Relaxed structures from a DFT study of AlH adsorbed on Al/Cu-terminated θ-CuAl2(101)

They can include metastable forms and reference structures, such as a clean host or a free molecule. Learned potentials proposed many of the starting structures, and made any amorphous part.

A slab (Al49Cu24H), relaxed in rev-vdW-DF2 with the first 30 atoms held:
74
Lattice="12.0884 0 0 -3.0221 11.6434 0 0 0 22.5" pbc="T T F"
Al 3.979 2.763 6
Al 10.023 2.763 6
Al 0.957 6.644 6
Al 7.001 6.644 6
Al -2.065 10.525 6
Al 3.979 10.525 6
Cu 0 1.254 6.348
Cu 6.044 1.254 6.348
Cu 3.022 5.135 6.348
Cu 9.066 5.135 6.348
Cu 0 9.016 6.348
Cu 6.044 9.016 6.348
Al 0.957 3.626 6.696
Al 7.001 3.626 6.696
Al 3.979 7.507 6.696
Al 10.023 7.507 6.696
Al 0.957 11.388 6.696
Al 7.001 11.388 6.696
Al 2.065 1.235 7.896
Al 8.11 1.235 7.896
Al -0.957 5.116 7.896
Al 5.088 5.116 7.896
Al 2.065 8.997 7.896
Al 8.11 8.997 7.896
Cu 3.022 3.607 8.244
Cu 9.066 3.607 8.244
Cu 0 7.488 8.244
Cu 6.044 7.488 8.244
Cu 3.022 11.369 8.244
Cu 9.066 11.369 8.244
Al 5.065 2.076 8.588
Al 11.117 2.082 8.593
Al 2.052 5.967 8.612
Al 8.108 5.959 8.587
Al -0.98 9.838 8.6
Al 5.068 9.846 8.587
Al 7.013 3.554 9.742
Al 7.001 11.323 9.748
Al 0.964 3.571 9.762
Al 3.992 7.459 9.756
Al 10.028 7.455 9.78
Al 0.974 11.325 9.762
Cu 9.055 2.047 10.147
Cu 6.038 5.908 10.108
Cu 3.006 2.042 10.152
Cu -0.016 5.931 10.154
Cu 3.018 9.807 10.163
Cu 9.043 9.791 10.151
Al 7.022 8.269 10.421
Al 0.963 0.488 10.507
Al 7.01 0.497 10.504
Al 3.994 4.377 10.513
Al 10.031 4.386 10.517
Al 0.944 8.269 10.5
Al 11.091 2.001 11.648
Al 5.036 1.976 11.653
Al 2.025 5.893 11.668
Al 8.05 5.865 11.662
Al -1.026 9.738 11.666
Al 5.043 9.756 11.714
Cu 3.027 0.412 12.032
Cu 9.078 0.435 12.027
Cu 0.024 4.314 12.039
Cu 6.063 4.29 12.005
Cu 2.999 8.195 12.025
Cu 9.014 8.182 12.11
Al 1.667 2.524 12.338
Al 7.698 2.513 12.338
Al -1.334 6.434 12.348
Al 4.73 6.466 12.28
Al 7.799 10.399 12.307
Al 1.638 10.271 12.368
Al 6.812 8.029 13.334
H 6.612 7.982 14.923

A slab (Al49Cu24H), relaxed in rev-vdW-DF2 with the first 30 atoms held:
74
Lattice="12.0884 0 0 -3.0221 11.6434 0 0 0 22.5" pbc="T T F"
Al 3.979 2.763 6
Al 10.023 2.763 6
Al 0.957 6.644 6
Al 7.001 6.644 6
Al -2.065 10.525 6
Al 3.979 10.525 6
Cu 0 1.254 6.348
Cu 6.044 1.254 6.348
Cu 3.022 5.135 6.348
Cu 9.066 5.135 6.348
Cu 0 9.016 6.348
Cu 6.044 9.016 6.348
Al 0.957 3.626 6.696
Al 7.001 3.626 6.696
Al 3.979 7.507 6.696
Al 10.023 7.507 6.696
Al 0.957 11.388 6.696
Al 7.001 11.388 6.696
Al 2.065 1.235 7.896
Al 8.11 1.235 7.896
Al -0.957 5.116 7.896
Al 5.088 5.116 7.896
Al 2.065 8.997 7.896
Al 8.11 8.997 7.896
Cu 3.022 3.607 8.244
Cu 9.066 3.607 8.244
Cu 0 7.488 8.244
Cu 6.044 7.488 8.244
Cu 3.022 11.369 8.244
Cu 9.066 11.369 8.244
Al 5.066 2.085 8.581
Al 11.126 2.094 8.592
Al 2.049 5.96 8.596
Al 8.085 5.957 8.595
Al -0.966 9.847 8.594
Al 5.066 9.832 8.592
Al 7.008 3.559 9.746
Al 6.988 11.338 9.738
Al 0.974 3.574 9.758
Al 3.985 7.44 9.771
Al 10.046 7.454 9.771
Al 0.982 11.332 9.76
Cu 9.065 2.058 10.138
Cu 9.064 9.808 10.147
Cu 3.016 2.044 10.152
Cu -0.006 5.924 10.153
Cu 6.028 5.944 10.182
Cu 3.018 9.804 10.151
Al 7.049 8.299 10.365
Al 0.984 0.514 10.493
Al 7.012 0.517 10.498
Al 3.976 4.383 10.51
Al 10.064 4.369 10.51
Al 0.98 8.244 10.503
Al 5.05 1.991 11.646
Al 8.1 5.866 11.616
Al -0.971 9.765 11.63
Al 11.1 2.003 11.672
Al 2.035 5.876 11.677
Al 5.049 9.82 11.658
Cu 3.055 0.423 12.035
Cu 9.086 0.466 12.026
Cu 0.035 4.301 12.047
Cu 6.063 4.293 12.008
Cu 3.042 8.183 12.023
Cu 9.104 8.218 12.089
Al 1.706 2.542 12.348
Al 7.71 2.532 12.34
Al 8.02 10.661 12.298
Al -1.311 6.412 12.354
Al 4.686 6.387 12.393
Al 1.677 10.276 12.356
Al 6.89 8.334 13.055
H 5.909 7.148 13.708
